First-principles data

Task: estimate the r2SCAN+rVV10 result for the Cu-Ni-Co compound Cu2NiCo (P4/mmm, #123) (remark: doubtful: it includes the strain energy of another functional's geometry).
Answer: excess enthalpy over a mechanical mixture of Pm-3m Ni3Co and Pm-3m Cu3Co 49.32 meV/atom

Q: What does DFT-r2SCAN give for the Cu-Ni-Co compound CuNi2Co (P4/mmm, #123) (remark: doubtful: the cell and its end members may not have kept one structure)?
A: The excess enthalpy over a mechanical mixture of Pm-3m Ni3Co and Pm-3m Cu3Co is 8.099 meV/atom.